Simulation summary

When a Ga atom (bonded to 5 O; to 4 O without the defect; 2.47 Å from the defect) at an O vacancy (charge +2; the missing O was bonded to 2 Ga and 1 Zn; nearest metals Ga at 2.1 Å, Ga at 2.5 Å, Zn at 2.6 Å, Ga at 2.9 Å and Ga at 3.3 Å) in amorphous Ga-Zn-O with Ga:Zn = 5:1 is calculated with r2SCAN (remark: such values missed their lab check; a learned potential made the glass; includes a lasting rearrangement of the glass), the ⁷¹Ga quadrupole coupling C_Q (eQV_zz/h) is 9.2 MHz and the asymmetry parameter of the nuclear quadrupole interaction is 0.82.
We ran HSE06 on r2SCAN geometries on a Ga atom (bonded to 4 O; 3.77 Å from the defect) at an O vacancy holding two H (charge +2; as one H on metal and a hydroxyl; the missing O was bonded to 2 In and 1 Ga; nearest metals Ga at 1.8 Å, In at 2.3 Å, In at 2.9 Å, In at 3.7 Å and Ga at 3.7 Å) in amorphous In-Ga-O with In:Ga = 1:1 (remark: such values missed their lab check; a learned potential made the glass) and found that its ⁷¹Ga quadrupole coupling C_Q (eQV_zz/h) is -21.9 MHz.
When a Ga atom (bonded to 5 O; 3.94 Å from the defect) at an O vacancy holding one H (charge +1; as H on metal; the missing O was bonded to 3 Ga; nearest metals Ga at 1.9 Å, Ga at 2.0 Å, Ga at 2.4 Å, Ga at 2.8 Å and Ga at 3.6 Å) in amorphous Ga2O3 is calculated with HSE06 on r2SCAN geometries (remark: such values missed their lab check; a learned potential made the glass), the ⁷¹Ga quadrupole coupling C_Q (eQV_zz/h) is 13.8 MHz.
We ran r2SCAN with semicore states on a Ga atom (bonded to 5 O at 1.85 to 2.04 Å) in amorphous In-Ga oxide (In:Ga = 1:2) (defect-free, quenched sample 7) (remark: such values missed their lab check; a learned potential made the glass) and found that its ⁷¹Ga quadrupole coupling C_Q (eQV_zz/h) is -11.7 MHz.
We ran r2SCAN on a Ga atom (bonded to 4 O; 2.51 Å from the defect) at interstitial H (charge -1; as H on metal; nearest metals Ga at 1.5 Å, Ga at 2.5 Å, Ga at 2.8 Å, Ga at 3.0 Å and Ga at 3.1 Å) in amorphous Ga-Zn-O with Ga:Zn = 2:1 (remark: such values missed their lab check; a learned potential made the glass; usually not the lowest form at this charge) and found that its ⁷¹Ga quadrupole coupling C_Q (eQV_zz/h) is -7.4 MHz and its asymmetry parameter of the nuclear quadrupole interaction is 0.89.
We ran r2SCAN on a Ga atom (bonded to 4 O; to 5 O without the defect; 3.81 Å from the defect) at an O vacancy (charge +2; the missing O was bonded to 4 Ga; nearest metals Ga at 2.2 Å, Ga at 2.3 Å, Ga at 3.1 Å, Ga at 3.1 Å and Ga at 3.1 Å) in amorphous In-Ga-O with In:Ga = 1:5 (remark: such values missed their lab check; a learned potential made the glass; includes a lasting rearrangement of the glass) and found that its ⁷¹Ga quadrupole coupling C_Q (eQV_zz/h) is -21.3 MHz and its asymmetry parameter of the nuclear quadrupole interaction is 0.86.
When a Ga atom (bonded to 4 O; 3.37 Å from the defect) at an O vacancy (charge +2; the missing O was bonded to 2 Ga and 1 Zn; nearest metals Ga at 2.0 Å, Ga at 2.1 Å, Zn at 2.5 Å, Ga at 3.3 Å and Ga at 3.4 Å) in amorphous Ga-Zn-O with Ga:Zn = 1:1 is calculated with LAK on r2SCAN geometries (remark: such values missed their lab check; a learned potential made the glass; the sign means little, as η is near 1), the ⁷¹Ga quadrupole coupling C_Q (eQV_zz/h) is 12.3 MHz.
When a Ga atom (bonded to 4 O; 3.89 Å from the defect) at interstitial H (charge -1; as H on metal; nearest metals In at 1.8 Å, In at 2.2 Å, Ga at 3.0 Å, Zn at 3.6 Å and In at 3.7 Å) in a-InGaZnO (In:Ga:Zn = 3:2:1) is calculated with HSE06 on r2SCAN geometries (remark: such values missed their lab check; a learned potential made the glass; usually not the lowest form at this charge; includes a lasting rearrangement of the glass), the ⁷¹Ga quadrupole coupling C_Q (eQV_zz/h) is 24.4 MHz.
We ran LAK on r2SCAN geometries on a Ga atom (bonded to 5 O at 1.85 to 2.31 Å) in a-InGaZnO (In:Ga:Zn = 3:1:1) (undefected host, quenched structure no. 6) (remark: such values missed their lab check; a learned potential made the glass) and found that its ⁷¹Ga quadrupole coupling C_Q (eQV_zz/h) is -21.4 MHz.
We ran LAK on r2SCAN geometries on a Ga atom (bonded to 5 O; 3.27 Å from the defect) at interstitial H (charge -1; as H on metal; nearest metals Ga at 1.9 Å, In at 1.9 Å, Ga at 3.0 Å, Ga at 3.2 Å and Ga at 3.3 Å) in a-InGaZnO (In:Ga:Zn = 2:3:1) (remark: such values missed their lab check; a learned potential made the glass; usually not the lowest form at this charge) and found that its ⁷¹Ga quadrupole coupling C_Q (eQV_zz/h) is 8.8 MHz.
When a Ga atom (neighbours O at 1.81, 1.86, 1.88 and 1.98 Å; nearest metal Ga at 2.78 Å; 2.11 Å from the defect) at an O vacancy (charge +2; the missing O was bonded to 1 In and 2 Ga; nearest metals Ga at 2.1 Å, Ga at 2.3 Å, In at 3.2 Å, In at 3.4 Å and Ga at 3.5 Å) in amorphous In-Ga-Zn oxide (In:Ga:Zn = 1:2:1) is calculated with LAK on r2SCAN geometries (remark: such values missed their lab check; a learned potential made the glass; the structure isn't a minimum in HSE06; includes a lasting rearrangement of the glass), the ⁷¹Ga quadrupole coupling C_Q (eQV_zz/h) is 32.7 MHz and the asymmetry parameter of the nuclear quadrupole interaction is 0.27.
When a Ga atom (bonded to 4 O at 1.78 to 1.87 Å) (the higher in coupling of 2 such) in a-InGaZnO (In:Ga:Zn = 1:4:1) (undefected host, quenched structure no. 5) is calculated with LAK on r2SCAN geometries (remark: such values missed their lab check; a learned potential made the glass), the ⁷¹Ga quadrupole coupling C_Q (eQV_zz/h) is -20.9 MHz.
We ran r2SCAN with semicore states on a Ga atom (bonded to 5 O at 1.86 to 1.99 Å) in amorphous In-Ga-O with In:Ga = 2:1 (undefected host, quenched structure no. 4) (remark: such values missed their lab check; a learned potential made the glass) and found that its ⁷¹Ga quadrupole coupling C_Q (eQV_zz/h) is 11.1 MHz.